Calculated properties

the aqueous [CuBr(H₂O)₃] complex (distorted tetrahedral, singlet) was studied in B3LYP-D4/C-PCM with no outer waters, where its bond length from Cu to Br equals 2.358 Å, its shortest bond length from Cu to water equals 2.218 Å and its longest bond length from Cu to water equals 2.244 Å.